Calculated properties

Within r²SCAN+rVV10, cubic (B1) Al0.67Sc0.33N with 2.08% cation-site Zn and 2.08% anion-site O substitution (zero external stress, random alloy modelled by one Al31Sc16ZnN47O SQS) is found to have a mean atomic charge of Al from Bader analysis of 2.52 e, a mean atomic charge of Sc from Bader analysis of 1.90 e, a mean atomic charge of Zn from Bader analysis of 1.16 e, a mean atomic charge of N from Bader analysis of -2.30 e and a mean atomic charge of O from Bader analysis of -1.62 e.
B1-phase AlN with Li occupying 2.08% and Ti occupying 4.17% of cation sites (zero external stress, random alloy modelled by one Al45Ti2LiN48 SQS) was studied in r²SCAN+rVV10, where its mean atomic charge of Al from Bader analysis equals 2.54 e, its mean atomic charge of Li from Bader analysis equals 0.88 e, its mean atomic charge of Ti from Bader analysis equals 2.11 e and its mean atomic charge of N from Bader analysis equals -2.49 e.
(Zn, Ti) co-doped layered hexagonal AlN with 8.33% Zn and 8.33% Ti on the cation sites, layers held flat (ε_xx = ε_yy = 0% referred to the wurtzite phase's (0001) plane, one SQS realization, Al40Zn4Ti4N48) was studied in r²SCAN+rVV10, where its mean atomic charge of Al from Bader analysis equals 2.52 e, its mean atomic charge of Zn from Bader analysis equals 1.13 e, its mean atomic charge of Ti from Bader analysis equals 2.05 e and its mean atomic charge of N from Bader analysis equals -2.37 e.
Within r²SCAN+rVV10, (Zn, W) co-doped layered hexagonal AlN with 12.5% Zn and 4.17% W on the cation sites, layers held flat (zero external stress, random alloy modelled by one Al40Zn6W2N48 SQS) is found to have a mean atomic charge of Al from Bader analysis of 2.52 e, a mean atomic charge of Zn from Bader analysis of 1.15 e, a mean atomic charge of W from Bader analysis of 2.54 e and a mean atomic charge of N from Bader analysis of -2.35 e.